Computed values

PET-OMAD-S (machine-learned potential) run on ScPdSi [#187] finished: bulk modulus = 126 GPa
r2SCAN meta-GGA run on TiV2CN2 [P3m1] finished: cell volume per atom = 9 Å3/atom